First-principles data

- TaVCo4Mo2 [P-4m2, tetragonal]: PET-OMat-S (machine-learned potential) shear modulus (Hill average) 53.58 GPa, Young's modulus (Hill average) 147.3 GPa, elastic constant C11 287.9 GPa, elastic constant C12 112.4 GPa, elastic constant C13 185.8 GPa, elastic constant C33 225.4 GPa
- AgSeO2F [P21/m, monoclinic], with the lattice vectors of NaSeO2F: HSE06 hybrid DFT electron effective mass 1.07 m_e